Calculated properties

Calculations on the initial uptake of MoF6 with no inhibitor on bare Co(0001) versus amorphous Si3N4 with 4.3 NH2 and 4.3 NH per nm² (precursor at 10 Pa) with transition-state theory on r2SCAN+rVV10 (no better than guessing on published processes) (remark: this method missed its lab check on sticking probabilities; first steps on ideal surfaces, not a film's selectivity; one patch of a glass that a learned potential made; the limits are for a further step that takes 1 s or no time; the slab has a lower form; this approach missed its lab check on selectivity; uptake on Co(0001) may be too high) yield a lower bound on the base-10 logarithm of the uptake rate on Co(0001) relative to Si3N4 at 550 °C of -1.2 and an upper limit of log10(R_Co(0001)/R_Si3N4) for uptake at 550 °C of 1.7.